First-principles data

According to DFT-r2SCAN, interstitial Ne in Sc4Bi3Te (space group Cmmm) has a binding energy Eb of one inserted Ne atom of -2.88 eV, a relaxation volume of one Ne interstitial of 21.7 Å³ and a Δμ_tot of the cell upon incorporation of a single Ne atom of 0.00 μB. According to DFT-r2SCAN, monoclinic Ba2 Cd1 O3 (space group C2/c, monoclinic) has a net magnetic moment μ of 0.00 μ_B/atom. At the DFT-r2SCAN level, rhombohedral Al2 Mo3 Nb3 (space group R32, rhombohedral) shows an E_f of -0.26 eV/atom. At the DFT-r2SCAN level, monoclinic Be1 Ge2 N4 Zn1 (space group Pc, monoclinic) shows a net magnetic moment μ of 0.00 μ_B/atom. At the DFT-HSE06 level, Fe3Si2O8 (space group P21/c) shows a calculated bandgap energy of 1.41 eV. According to DFT (LDA), fluorite-type PtSn₂ has a mass density of 10.93 g/cm^3, a decomposition energy ΔEd (compound minus competing phases) of -15 meV/atom and a N(EF) of 0.33 per eV per atom. At the DFT-HSE06 level, Ra3Tm2O6 (space group I4/mmm) (remark: 4f levels left out) shows a calculated bandgap energy of 3.71 eV. According to r2SCAN+DMFT at 600 K, CuCo2O4 (space group Imma) (double counting: following, kelvin: 600) has a relative DMFT spectral weight of the magnetic ions at the poorer gap edge (taken as 0 for no gap or a gap set by a wide band) of 5 %.